First-principles data

Calculations on Ag2Al2Se2TeS in P1 with LAK yield an energy of mixing from AgAlSeTe and AgAlSeS in the Cc structure of 10.61 meV/atom.